Simulation summary

Formula & Space group & Case & Theory & Remark & MFP at the 50% point of the phonon thermal conductivity accumulation function [nm] \\
\hline
ZnInGaO4 & R3m & As on In's site, ordered model, charge +2, no free-carrier scattering, 1e20 defects/cm³, 300 K, relaxation-time approximation & HSE06 (partly with r2SCAN force constants) + T-matrix and Boltzmann transport & the same calculation in r2SCAN missed its lab check on dopants that give free carriers; the defect's scattering is probably a little low; the real, disordered material conducts heat much less well & 190 \\